{"formula": "pristine bixbyite-type In2O3(111)", "case": "surface O atom (bonded to 3 In, and to C of the adsorbate; 0.2 Å above the adsorbate-free surface's top heavy atom) beside intact adsorbed hexafluoroacetylacetone (enol), at a coverage of 0.56/nm²", "xc": "r2SCAN ΔSCF on r2SCAN+rVV10 geometries", "remark": "its lab check passed, but had no case like this", "O 1s binding energy (referenced to the vacuum level of the adsorbate-free surface, calibrated to one measured line) [eV]": 536.53, "O 1s binding energy shift relative to the substrate peak [eV]": 1.59, "initial-state component of the O 1s binding energy shift with respect to the substrate line [eV]": 0.82, "final-state contribution to the O 1s core-level shift relative to the substrate peak [eV]": 0.77}
{"formula": "baddeleyite (ZrO2)", "case": "pair made of a substitutional Al impurity at the Zr site and a substitutional Cl impurity at the O site (Al_{Zr}–Cl_{O}), charge -1, spin 1/2, on the O site with 3 Zr at a mean 2.09 Å, about C1 symmetry, nucleus: Zr with 7 O at 2.07 to 2.27 Å, 3.19 Å from the atom with the most spin", "xc": "r2SCAN on HSE06 geometries", "remark": "hardly checked against measurements for such a metal; the orbital term is left out, and may be large; the isotropic part lacks core polarization; in a test radical the isotropic part was over 25% off the all-electron value", "⁹¹Zr anisotropic hyperfine coupling constant b (A∥ = a + 2b) [MHz]": -6.43}